We ran DFT-PBEsol on CsRbPt3S4 in Fmm2 and found that its mean distance from Rb to its 17 nearest neighbours is 3.773 Å.